Compound, Space group, Method, Result
Ti4Ga5Al, P4/m, r2SCAN meta-GGA, ⟨ε_2^inter⟩ (800–2500 nm) 32
Cs2Cu2AuI6, C2/m, r2SCAN+rVV10, "m*_h,b 1.3 m₀; effective mass of holes along c* 2.6 m₀; a-axis hole effective mass 18 m₀"